{"compound": "amorphous 1:2:1 indium-gallium-zinc oxide", "system": "Ga atom (bonded to 4 O; 3.43 Å from the defect) at interstitial H (charge -1; as H on metal; nearest metals In at 1.8 Å, In at 2.6 Å, In at 3.2 Å, In at 3.4 Å and Ga at 3.4 Å)", "method": "HSE06 on r²SCAN geometries", "remark": "such values missed their lab check; a learned potential made the glass; usually not the lowest form at this charge", "nuclear quadrupole coupling constant C_Q of ⁷¹Ga [MHz]": -14.3}
{"compound": "perovskite SrZrO3", "system": "(110) film at +2% biaxial strain, space group Pnma, pseudocubic axes a ≤ b", "method": "DFT-PBEsol", "remark": "the same calculation in PBEsol on the r2SCAN+rVV10 structure missed its lab check", "optical dielectric constant along the a axis": 4.68, "b-axis optical permittivity": 4.68, "optical permittivity ε_∞ along c": 4.66}
{"compound": "bare Mo(110)", "system": "bis(tert-butylimido)bis(dimethylamido)molybdenum adsorbed on a full inhibitor layer of butanal (bound by butanal → C4H7O* + ½ H2; 5.9 per nm²), less one molecule per cell,, 1.54 nm² cell", "method": "transition-state theory on optB88-vdW//r²SCAN+rVV10", "remark": "not checked against measurements; with estimated vibrations", "log10[k_des,mol (s⁻¹)] at 150 °C": 8.9, "log10[k_des,mol (s⁻¹)] at 250 °C": 11.0, "log10[k_des,mol (s⁻¹)] at 350 °C": 12.4}
{"compound": "a-SiO2 (4.1 OH/nm²)", "system": "reaction O-[C3H9Si]* + HfCp(OMe)3 → O-Hf(C5H5)(OMe)2* + [C3H9Si]OMe (HfCp(OMe)3 = (cyclopentadienyl)trimethoxohafnium) at a full inhibitor layer of (dimethylamino)trimethylsilane (bound by SiMe3(NMe2) + H* → SiC3H9* + C2H7N; 2.8 per nm²), less one molecule per cell,, supercell area of 1.45 nm²", "method": "r²SCAN+rVV10", "remark": "not checked against measurements; one patch of a glass that a learned potential made; the slab has a lower form", "reaction energy with the products still adsorbed, referenced to the separated reactants [eV]": -0.14}
{"compound": "product adduct in the gas-phase ligand-exchange reaction of IrF6 with SiCl4 to give IrClF5 and SiCl3F", "system": "spin quartet", "method": "ωB97M-V//ωB97X-D3(BJ)", "remark": "not checked against measurements; strong spin-orbit coupling is left out", "enthalpy minus the summed enthalpies of the isolated reactants, all at 298 K [kJ mol⁻¹]": -90.1}
{"compound": "gaseous Ga(MeCp)Me2", "system": "name: dimethyl(methylcyclopentadienyl)gallium", "method": "binary-encounter-Bethe (BEB) theory on Hartree-Fock orbitals with an ωB97M-V threshold", "remark": "not checked against measurements", "Maxwellian electron-impact ionization rate coefficient at T_e = 2 eV [m³/s]": 9.5e-16, "Maxwellian electron-impact ionization rate coefficient at T_e = 3 eV [m³/s]": 6e-15, "Maxwellian electron-impact ionization rate coefficient at T_e = 5 eV [m³/s]": 3.3e-14, "Maxwellian electron-impact ionization rate coefficient at T_e = 10 eV [m³/s]": 1.6e-13}
{"compound": "thermally driven ALD of Al3Ta on (110)-oriented, Al-terminated Al3Ta with the pulse sequence Ta((CH3)3CN)(N(CH3)2)3 → Al(C2H5)3", "system": "doses: 10 Pa for 2 s then 100 Pa for 10 s, with 5 s purges", "method": "a mean-field microkinetic model on RPBE//rev-vdW-DF2 (worse than guessing on published processes)", "remark": "this model missed its lab check; growth from the precursor alone may be false; the model has no sink for the precursor's carbon, so any that stays limits growth; no growth of Al3Ta; that may be false, as this functional puts deposition too far uphill", "net areal density of Al atoms added per cycle at 100 °C [atoms/nm²]": 0.00, "net areal density of Ta atoms added per cycle at 100 °C [atoms/nm²]": 0.00}
{"compound": "silicon-doped ZrO2, monoclinic P21/c polymorph, 3.12% cation-site doping", "system": "σ = 0, single SQS configuration, Zr31SiO64", "method": "r²SCAN+rVV10", "remark": "not checked against measurements", "short lattice constant of the pseudocubic cell [Å]": 5.129, "median of the three pseudocubic lattice parameters [Å]": 5.184, "largest of the three pseudocubic cell lengths [Å]": 5.338}
{"compound": "thermal ALD of RuAl on Al-terminated RuAl(100) from RuCp2, then Al(CH3)2Cl, then H2", "system": "doses: 10 Pa for 2 s then 100 Pa for 10 s then 100 Pa for 10 s, with 5 s purges", "method": "a mean-field microkinetic model on r²SCAN+rVV10//rev-vdW-DF2 (worse than guessing on published processes)", "remark": "this model missed its lab check; the model has no sink for the precursor's carbon, so any that stays limits growth; no growth of RuAl, with solid C favoured; that may be false, as this functional puts deposition too far uphill; not yet steady", "net areal density of Al atoms added per cycle at 200 °C [atoms/nm²]": 0.0056, "net areal density of Ru atoms added per cycle at 200 °C [atoms/nm²]": 0.00}
{"compound": "PF3⁺ + Cu + 2e⁻ fragmentation channel of gas-phase Cu(PF3) under electron ionization", "method": "r²SCAN-D4//ωB97X-D3(BJ)", "remark": "not checked against measurements", "E_th (thermochemical, 0 K) [eV]": 11.70}
{"compound": "(benzene)(1,3-cyclohexadiene)ruthenium adsorbed on Si0.5Ge0.5(100)-(2×1), with one H on each dimer atom", "system": "coverage 0.82 per nm², reacted: RuC12H15 (with H from the surface, on Si), 3 Ru-C bonds opened", "method": "ωB97M-V//r²SCAN+rVV10", "remark": "not checked against measurements; one random arrangement of the alloy; other products may be lower", "reactive adsorption energy relative to the gas-phase molecule (negative = exothermic) [eV]": -0.54}
{"compound": "Si", "system": "C(i)-C(i) associate, charge -1, spin 1/2, about Cs symmetry, nucleus: Si with 4 Si at 2.31 to 2.36 Å, 3.35 Å from the atom with the most spin, mean of 2 alike", "method": "PBEsol on HSE06 geometries", "∫(ρ↑ − ρ↓) dV over the atom's Voronoi cell [electrons]": 0.043}
{"compound": "bare Mo(110) versus amorphous Si3N4 with 4.3 NH2 and 4.3 NH per nm²", "system": "initial uptake of MoO2Cl2 after the inhibitor phenol (100 Pa; a layer with a one-molecule gap in each cell wherever it stays), precursor at 10 Pa", "method": "transition-state theory on rev-vdW-DF2//r²SCAN+rVV10 (no better than guessing on published processes)", "remark": "this method missed its lab check on sticking probabilities; first steps on ideal surfaces, not a film's selectivity; one patch of a glass that a learned potential made; the slab has a lower form; this approach missed its lab check on selectivity; uptake on Mo(110) may be too high", "lg of the substrate-to-substrate uptake rate ratio, Mo(110) divided by Si3N4, T = 250 °C": 2.6}
{"compound": "CH2NH adsorbed on the Ru(0001) surface", "method": "rev-vdW-DF2", "shortest interfacial C–Ru bond, adsorbate C to surface Ru [Å]": 2.13, "shortest interfacial N–Ru bond, adsorbate N to surface Ru [Å]": 2.10, "intramolecular C–H bond length of the adsorbed species [Å]": 1.10, "intramolecular C–N bond length of the adsorbed species [Å]": 1.45, "intramolecular N–H bond length of the adsorbed species [Å]": 1.03}
{"compound": "ZnEt2 adsorbed on chlorinated rutile TiO2(110), with 2.6 terminal Cl and 2.6 bridging Cl per nm²", "system": "coverage 0.87 per nm², intact", "method": "rev-vdW-DF2//r²SCAN+rVV10", "remark": "not checked against measurements; depends on the slab's thickness; at best metastable, as a reacted form is lower in r2SCAN+rVV10", "E_slab+ads − E_slab − E_ads,free [eV]": -0.83}
{"compound": "clean copper (111) surface", "system": "reaction Hf(NMe2)4 → Hf(NMe2)3* + NMe2* (Hf(NMe2)4 = tetrakis(dimethylamido)hafnium) at a full inhibitor layer of butylamine (bound by BuNH2 → C4H10N* + ½ H2; 6.1 per nm²), less one molecule per cell,, 1.48 nm² slab cell, gas phase at 10 Pa", "method": "transition-state theory on rev-vdW-DF2//r²SCAN+rVV10", "remark": "not checked against measurements; a surface atom is drawn up, over an unknown barrier; from a constrained structure, not a true saddle; the final products' energy is unknown; the inhibitors move aside, over an unknown barrier; with estimated vibrations", "log10 of the site-normalised net rate (s⁻¹) at 150 °C, parallel reactions not considered": -46.2, "log10 of the site-normalised net rate (s⁻¹) at 250 °C, parallel reactions not considered": -38.5, "log10 of the site-normalised net rate (s⁻¹) at 350 °C, parallel reactions not considered": -33.1}